ZnAs2 (P21/c), (100) surface, ending in ZnAs over 2 As, from the bulk band edges; r2SCAN meta-GGA; CBM depth below vacuum 4.0 eV
NaGe6As6 (C2/m, monoclinic), (0 0 1) face, terminated by half a layer of Na, with As beneath; r2SCAN meta-GGA; surface energy per unit area 0.1 J m-2
Pd4Si (Cmmm, orthorhombic), (0 0 1) face, terminated by half a layer of Pd, with Pd2Si beneath; r2SCAN meta-GGA; E_vac − EF 4.4 eV
(AlxSc1−x)2O3 (x = 0.75) (R-3c, rhombohedral), disordered solid solution; r2SCAN meta-GGA; formation enthalpy -3.4 eV atom⁻¹
MoSeS (P-3m1, trigonal), (0001) face, S-terminated, with Mo beneath, from the bulk band edges; HSE06 hybrid DFT; ionisation energy 5.8 eV
MgSc2S4 thiospinel, S monovacancy, at the defect's most favorable μ limit; r2SCAN with HSE06 band edges (remark: further charges may be stable); formation energy with the Fermi level at midgap 0.51 eV
AgMgAsO4 (I-4, tetragonal), Si atom occupying an As lattice site; r2SCAN with HSE06 band edges (remark: further charges may be stable); unpaired-spin count for q = 0 1; unpaired-spin count for q = -1 0.00
YZr3N4 (Cmmm, orthorhombic), (2 0 1) face, YZr3N4-terminated, with YZr3N4 beneath; r2SCAN meta-GGA; direction-averaged surface stress (tensile positive) 3.4 N/m